DFT results

At the r²SCAN shifted to the HSE06 gap level, Rb2TcCl2F4 (space group C2/m) shows a direct absorption onset at α = 1 μm⁻¹ of 4.25 eV, a calculated excess of the optical onset over the energy gap of 0.36 eV, a direct absorption onset at α = 10 μm⁻¹ of 5.73 eV, an absorption coefficient at 589 nm from direct transitions of 0.00 per μm and a η$_{max}$ of an ideal 0.5 μm thick solar cell (direct transitions only) of 0.0 %.
According to r2SCAN, monoclinic lanthanum mercury germanide LaHgGe (space group C2/m) has a Ge NQCC (absolute value) of 54.9 MHz and a highest NQR transition frequency for Ge of 9.13 MHz.
At the r²SCAN+U level, monoclinic VK$_2$Cl$_4$F$_2$ (space group C2/m) shows an average on-site plus induced spin moment μ$_s$ per V of 1 μB.
According to r²SCAN shifted to the HSE06 gap, monoclinic barium cadmium uranium oxide Ba$_2$CdUO$_6$ (space group C2/m) has a refractive index for 589 nm light polarised parallel to the b-axis of 2.05, a refractive index (589 nm, nearly ⊥ bc plane) of 2.05 and a n(589 nm) at 9° from c of 2.07.
At the r2SCAN level, CaNbPd6 (space group P4/mmm) shows a reflectivity (450 nm) of 54 %, a reflectivity (550 nm) of 60 %, a reflectivity (633 nm) of 63 % and a reflectivity (650 nm) of 63 %.
At the r2SCAN level, orthorhombic ScZn$_2$Al intermetallic (space group Ama2) shows a plasma energy ħω_p of 4.78 eV, a Fermi-surface rms average of v$_F$ of 6.06 ×10⁵ m/s, a ρλ of 14.0 ×10⁻¹⁶ Ω m², a smallest principal plasma frequency of 4.49 eV, a maximum plasma frequency of 5.04 eV and a resistivity scaling figure of merit ρλ for the best axis of 11.6 ×10⁻¹⁶ Ω m².
At the r2SCAN level, monoclinic HgAsF$_6$Cl (space group C2) shows an electron mass parallel to the c-axis of 0.22 mₑ, an electron effective mass along the b axis of 1.1 mₑ and a conduction-band effective mass along the bc-plane normal of 1.4 mₑ.
According to r2SCAN, orthorhombic Sr$_6$RhGa intermetallic (space group Amm2) has a Rh 4d PDOS per atom integrated over occupied states of 8.8, a rhodium 4d band centre (filled states only, Fermi level at zero) of -2.17 eV, a Ga 4s PDOS per atom integrated over occupied states of 1.6, a gallium 4s band centre (filled states only, Fermi level at zero) of -6.15 eV, a Ga 4p PDOS per atom integrated over occupied states of 2.8 and a gallium 4p band centre (filled states only, Fermi level at zero) of -2.02 eV.
At the r2SCAN level, monoclinic calcium europium ruthenium oxide Ca$_2$EuRuO$_6$ (space group Pc) shows a mean Ca Bader volume of 11.4 Å³, a mean Eu Bader volume of 15.4 Å³, a mean Ru Bader volume of 9.7 Å³ and a mean O Bader volume of 13.5 Å³.
According to r2SCAN, tetragonal Ir$_5$ZnGa$_4$ intermetallic (space group P4/mmm) has a first-neighbor distance r(Ir–Ga) of 2.56 Å and a first-neighbor distance r(Ir–Zn) of 2.63 Å.
At the r2SCAN level, BaBe2N2 (space group I4/mcm) shows an elastic constant C$_{11}$ of 234 GPa, an elastic constant C$_{12}$ of 137 GPa, an elastic constant C$_{13}$ of 31.7 GPa, an elastic constant C$_{33}$ of 146 GPa, an elastic constant C$_{44}$ of 39.7 GPa and an elastic constant C$_{66}$ of 144 GPa.
According to r²SCAN+rVV10, HfRbSe3 (space group C2/m) has a calculated minimum direct band gap with spin-orbit coupling of 0.40 eV.
According to r²SCAN+rVV10, UIn2TlCl8 (space group P2/m) has a net magnetization of 0.08 Bohr magnetons per atom.
At the r2SCAN level, monoclinic copper scandium selenide CuScSe$_2$ (space group C2/m) shows an average Cu Bader charge of 0.43 e, an average Sc Bader charge of 1.77 e and an average Se Bader charge of -1.10 e.
At the r2SCAN level, Pb4Sn2Sb2O13 (space group Imm2) shows an electron m* (∥ a) of 0.29 mₑ, an electron mass parallel to the c-axis of 0.31 mₑ and an electron effective mass along the b axis of 0.33 mₑ.
At the r²SCAN + spin-orbit coupling level, cubic silver(I) iodide (space group F$\bar{4}$3m) shows a r²SCAN bandgap including SOC of 1.60 eV. Experimentally, it has a band gap of 2.8 eV (zincblende).
According to HSE06, monoclinic cesium sodium thallium oxide Cs$_2$Na$_3$TlO$_4$ (space group P2$_1$/c) has a calculated E$_{gap}$ of 2.93 eV.
At the r2SCAN level, orthorhombic platinum aluminum chromium oxide Pt$_2$AlCrO$_8$ (space group Immm) shows a magnetization of 0.12 T and a DOS spin polarization at E$_F$ of 62 %.
According to r²SCAN+rVV10, La2Pt2Te (space group I4/mmm) has a bare Drude plasma energy of 2.76 eV, a smallest eigenvalue of the unscreened plasma frequency tensor of 1.98 eV, a lowest plasmon frequency of 12.82 eV, a fraction of incident sunlight absorbed by an opaque specimen of 56 %, a T$_{vis}$ of a 10 nm film of 36 % and a hyperbolic window width of 0.00 eV.
According to r2SCAN, tetragonal MnAg$_2$SiS$_4$ (space group I$\bar{4}$2m) has a calculated E$_g$ (direct) of 1.94 eV.
According to r2SCAN, CaPd3P (space group Aea2) has a plasma energy ħω_p of 2.72 eV, a Fermi-surface rms average of v$_F$ of 4.15 ×10⁵ m/s, a ρλ of 30.2 ×10⁻¹⁶ Ω m², a smallest principal plasma frequency of 2.52 eV, a maximum plasma frequency of 2.94 eV and a resistivity scaling figure of merit ρλ for the best axis of 29.4 ×10⁻¹⁶ Ω m².
At the r2SCAN level, orthorhombic Ag$_3$BSe$_4$ (space group Pmn2$_1$) shows an orbital-resolved DOS at E$_F$ for Ag 4d (eV⁻¹ per Ag atom) of 0.37, an orbital-resolved DOS at E$_F$ for B 2p (eV⁻¹ per B atom) of 0.048 and an orbital-resolved DOS at E$_F$ for Se 4p (eV⁻¹ per Se atom) of 1.10.
At the r2SCAN level, tetragonal ScPdPt$_2$ intermetallic (space group P4/mmm) shows a N(E$_F$) of 0.77 per eV per atom.
According to r²SCAN+U+rVV10, RbMnI2Cl (space group P4/mmm) has a m$_h$* (ab plane) of 0.65 mₑ and a m*$_h$,∥c of 11 mₑ.
According to r²SCAN+U, monoclinic CrFe$_4$LaSr$_4$O$_{15}$ (space group Cm) has an atomic volume of 11.7 A^3/atom.
At the r2SCAN level, monoclinic MnCu$_6$Zn$_2$ intermetallic (space group C2/m) shows a net magnetization of 0.00 Bohr magnetons per atom.
According to r2SCAN, V2Mo6Cr (space group P-3m1) has an orbital-resolved DOS at E$_F$ for V 3d (eV⁻¹ per V atom) of 0.63, an orbital-resolved DOS at E$_F$ for Mo 4d (eV⁻¹ per Mo atom) of 0.35 and an orbital-resolved DOS at E$_F$ for Cr 3d (eV⁻¹ per Cr atom) of 0.72.
At the r²SCAN+rVV10 level, cubic Cs$_4$HF$_3$ (space group Pm$\bar{3}$m) shows an average Cs Bader charge of 0.85 e, an average H Bader charge of -0.74 e and an average F Bader charge of -0.89 e.
According to r²SCAN+U+rVV10, Na3In3CrBr8 (space group C2/m) has an effective valence band density of states (300 K) of 1.4e+20 cm^-3, an E(VB) − E(VB−1) in the spin channel of the valence-band maximum of 0.25 eV and a splitting between the highest spin-up and highest spin-down valence states of 0.32 eV.
According to r2SCAN, tetragonal barium gold scandium oxide Ba$_2$AuScO$_4$ (space group P4/mmm) has a K$_0$ of 97 GPa.
At the HSE06 level, NaGdRe4O16·4H2O (space group P-4n2) shows a calculated E$_g$ (direct) of 5.81 eV and a calculated band gap with SOC of 5.72 eV.
According to r²SCAN+U, orthorhombic Cu$_3$GeO$_4$ (space group Pmn2$_1$) has a Cu 3d PDOS per atom integrated over occupied states of 9.6, a copper 3d band centre (filled states only, Fermi level at zero) of -2.61 eV, a Ge 4s PDOS per atom integrated over occupied states of 0.5, a germanium 4s band centre (filled states only, Fermi level at zero) of -9.18 eV, a Ge 4p PDOS per atom integrated over occupied states of 1.0 and a germanium 4p band centre (filled states only, Fermi level at zero) of -6.28 eV.